Simulation summary

1. GaAl6P6As [#160]: r²SCAN lattice constant a 3.891 Å, lattice constant c 66.73 Å
2. CuSbSe [#31]: v2-sregTM density of states within about 0.2 eV of the Fermi level 0.347 states/eV per atom
3. RuWO5 [#51]: CHGNet 0.3.0 (machine-learned potential) volume 14 Å³ per atom
4. YPt6Ga [#123], Sn replacing Ga, 1 of 4 replaced: PBEsol density of states within about 0.4 eV of the Fermi level 0.572 states/eV per atom